{"compound": "C2H2 on the bare TiN(100) surface", "system": "undissociated, 0.86 molecules/nm²", "method": "r2SCAN+rVV10", "change in work function on adsorption (ΔΦ) [eV]": 0.65}
{"compound": "Ti(CH3CH(CH3)O)4 adsorbed on Al-terminated Al3Ti(110) precovered with 5.9 CH3 per nm²", "system": "1.87 nm² cell", "method": "rev-vdW-DF2", "remark": "an adsorbed state may be short-lived", "ΔΦ_ads [eV]": -0.17, "largest harmonic frequency of the adsorbed species [cm-1]": 3027}